Formula, Symmetry, Functional, "Theoretical E_CBM − E_VBM over the mesh k-points only (may exceed the true Eg, taken as 0 if below 0.1 eV) [eV]"
Rb₄K₂Fe₂O₅, C2/m, r2SCAN, 1.72
W₃Mn₂₀C₆, Fm3̄m, PBE, 0.00
K₂MnNiF₇, Imma, r2SCAN, 0.82
Fe4MnSi3, Amm2, PBE, 0.00
BaMn₃O₄, R3̄c, r2SCAN, 0.52
Y3Fe5GeO14, P3, PBE+U, 2.36
NaBaFeO3, Cmce, r2SCAN, 2.56
VFe₄ZnO₈, Imm2, PBE+U, 0.55
K2Mn2Nb4O13, C2/m, r2SCAN, 1.37
Li₂Co₃BiO₈, R3̄m, PBE+U, 1.11
K₂Ti₇Mn₂O₁₉, C2/m, r2SCAN, 0.95
K₅Cr₈O₁₆, P1̄, PBE+U, 0.21